* ordered NbS₁.₇₅Se₀.₂₅ in Cm, monoclinic: rVV10 (remark: without LO-TO splitting) highest Γ-point phonon frequency 370 1/cm